Within r2SCAN+rVV10, F-43m ZnSe(110) on I-42d ZnCN2(110) is found to have a work of separation of 0.423 J/m², a shortest distance across of 2.03 Å and an interface dipole of -0.109 eV.
Within r2SCAN+rVV10, indium monoselenide (0001) [P-6m2] covered by fcc copper (111) (remark: this method failed a lab check: work of separation) is found to have a work of separation of 0.799 J/m².
Within r2SCAN+rVV10, sillenite Bi12GeO20 (110) covered by cubic aluminum arsenide (110) is found to have a work of separation of 0.913 J/m², a shortest distance across of 1.76 Å and an interface dipole of 1.18 eV.
I222 Ag2BaSnSe4(100) on P-4m2 Si3Ge(112) [diamond structure (110)] was studied in r2SCAN+rVV10, where its work of separation equals 1.25 J/m², its shortest distance across equals 2.25 Å and its interface dipole equals -0.159 eV.
Within r2SCAN+rVV10, dimolybdenum carbide (110) with a tungsten (110) overlayer is found to have a work of separation of 4.66 J/m², a work of adhesion (at most twice the metal's surface energy) of 4.66 J/m², a contact angle of 79.0 degrees and a spacing of 1.98 Å.
Within r2SCAN+rVV10, cubic LaMg2 (111) covered by hexagonal carbon (0001) is found to have a work of separation of 0.889 J/m², a shortest distance across of 2.66 Å and a contact potential of 1.21 eV.
tetragonal lutetium orthovanadate (100) covered by orthorhombic KAs (001) was studied in r2SCAN+rVV10, where its work of separation equals 0.607 J/m², its shortest distance across equals 2.58 Å and its interface dipole equals -2.81 eV.
Within r2SCAN+rVV10, tetragonal silver indium sulfide (110) covered by cubic yttrium nitride (100) is found to have a work of separation of 0.829 J/m², a shortest distance across of 2.23 Å and an interface dipole of -2.23 eV.
Within r2SCAN+rVV10, cubic gallium arsenide (110) covered by rhombohedral Ge4As2Te7 (0001), lattice match 3 is found to have a work of separation of 0.235 J/m² and a shortest distance across of 3.56 Å.
Within r2SCAN+rVV10, trigonal hafnium ditelluride (0001) covered by cubic PtSn2 (111) is found to have a work of separation of 0.434 J/m², a shortest distance across of 3.07 Å and a contact potential of -0.523 eV.
Within r2SCAN+rVV10, perovskite calcium stannate (010) covered by orthorhombic silver copper sulfide (010) is found to have a work of separation of 0.929 J/m², a shortest distance across of 2.18 Å and an interface dipole of 0.703 eV.
rhombohedral RbNdSe2 (0001) covered by fcc gold (111) was studied in r2SCAN+rVV10 (remark: this method failed a lab check: work of separation), where its work of separation equals 0.389 J/m².
Within r2SCAN+rVV10, trigonal lanthanum oxyselenide (0001) covered by indium monoselenide (0001) [P63/mmc] is found to have a work of separation of 0.416 J/m², a shortest distance across of 3.38 Å and an interface dipole of -0.123 eV.
rhombohedral MgB9N (0001) covered by monoclinic tantalum pentoxide (100) was studied in r2SCAN+rVV10, where its work of separation equals 1.57 J/m², its shortest distance across equals 1.42 Å and its interface dipole equals 1.00 eV.
cubic silicon (110) covered by tetragonal copper zinc germanium sulfide (001), lattice match 3 was studied in r2SCAN+rVV10, where its work of separation equals 0.797 J/m², its shortest distance across equals 2.33 Å and its interface dipole equals -0.0657 eV.
Within r2SCAN+rVV10, titanium dioxide (110) [P42/mnm] covered by layered lithium niobite (0001) is found to have a work of separation of 1.08 J/m², a shortest distance across of 1.91 Å and an interface dipole of -3.37 eV.
I41/a HfGeO4(112) on I41/amd YPO4(100) was studied in r2SCAN+rVV10, where its work of separation equals 1.89 J/m², its shortest distance across equals 1.88 Å and its interface dipole equals 0.249 eV.
I4/mmm Y2BiO2(103) on Fm-3m Cu(100) was studied in r2SCAN+rVV10, where its work of separation equals 1.61 J/m², its shortest distance across equals 2.04 Å and its contact potential equals -0.902 eV.
tetragonal barium triselenide (001) covered by tetragonal Ti5Te4 (110) was studied in r2SCAN+rVV10 (remark: this method failed a lab check: work of separation), where its work of separation equals 0.946 J/m².
orthorhombic BaPd (010) covered by cubic Pd13Te3 (100) was studied in r2SCAN+rVV10, where its work of separation equals 2.34 J/m², its shortest distance across equals 2.60 Å and its contact potential equals 2.58 eV.
Fm-3m Al(111) on Pmmn TaNi3(001) was studied in r2SCAN+rVV10, where its work of separation equals 4.11 J/m², its shortest distance across equals 2.30 Å and its contact potential equals -0.753 eV.
CsCl-type NdZn (100) covered by NaCl-type holmium monosulfide (100), lattice match 2 was studied in r2SCAN+rVV10, where its work of separation equals 1.40 J/m², its shortest distance across equals 2.41 Å and its contact potential equals -1.72 eV.
monoclinic Ga4GeO8 (001) covered by cubic cadmium sulfide (100), lattice match 2 was studied in r2SCAN+rVV10, where its work of separation equals 1.07 J/m², its shortest distance across equals 2.18 Å and its interface dipole equals -0.00726 eV.
Within r2SCAN+rVV10, rhombohedral bismuth (01-12) covered by tetragonal Mo5Ge3 (110), lattice match 2 is found to have a work of separation of 1.86 J/m², a shortest distance across of 2.84 Å and a contact potential of 0.401 eV.